At the PBEsol level, CdMgSSe (space group Pmm2, No. 25) (+0.5% axial strain in the [010] direction) shows an energy relative to the unstrained cell of 0.074 meV/atom and a uniaxial stress, positive in tension of 0.229 GPa. At the PBEsol level, AlGa₃B₂N₆ (space group Cm, No. 8) shows a lattice constant a of 11.08 Å, a lattice constant b of 2.980 Å, a lattice constant c of 7.015 Å, a density of 5.080 g/cm³, a mean distance to the nearest neighbour of 1.703 Å and a β of the conventional cell of 105.2 °. At the PBE level, HfSi3O8 (space group C2) shows a formation energy of -2.91 eV per atom. At the PBEsol level, hexagonal RbMgF3 (space group P63/mmc) (-1.2% biaxial strain in the (0001) plane) shows a volume of 13.7 Å³ per atom.